First-principles data

We ran r2SCAN on Y2IrGa3 (Cm) and found that its resistivity times mean free path along worst axis is 20.6 ×10⁻¹⁶ Ω m².
We ran r2SCAN on ordered W$_{0.5}$Mo$_{0.5}$ (Cmmm, #65) and found that its bulk modulus is 297 GPa.
When C$_7$H$_{12}$ClO$_6$P (P$\bar{1}$, #2) is calculated with r2SCAN+rVV10, the electron mass (at 6° from a) is 5.2 m_e, the electron mass (at 13° from the normal to the ac plane) is 16 m_e and the electron mass (at 5° from the normal to the ab plane) is 42 m_e.
We ran r2SCAN on CoPd6Cu (P4/mmm) and found that its states at the Fermi level per eV per atom of its element (Co 3d) is 1.26, its states at the Fermi level per eV per atom of its element (Pd 4d) is 0.99 and its states at the Fermi level per eV per atom of its element (Cu 3d) is 0.24.
We ran r2SCAN+rVV10 on KBaAs (P6$_3$/mmc, #194) and found that its mean Bader charge (K) is 0.70 e, its mean Bader charge (Ba) is 1.23 e and its mean Bader charge (As) is -1.93 e.
We ran r2SCAN+U+rVV10 on TlHgMnCl$_5$ (C2/c, #15) and found that its electron density of states mass is 2.1 m_e, its effective density of conduction states at 300 K is 7.6e+19 per cm³, its distance to the next conduction band of its spin is 0.09 eV, its hole mass is 3.2 m_e, its hole density of states mass is 4.2 m_e and its effective density of valence states at 300 K is 2.2e+20 per cm³.
We ran r2SCAN+rVV10 on Ca$_3$In$_3$SnBi$_2$ (P$\bar{6}$2m, #189) (remark: elastically unstable) and found that its density is 6.22 g/cm³.
When TaPd$_5$Al$_4$ (P4/mmm, #123) is calculated with r2SCAN, the states at the Fermi level is 0.41 per eV per atom.